- (10-1)-oriented Mn₅SiO₁₂ surface (C2/m): r2SCAN+U surface energy 1.1 J/m^2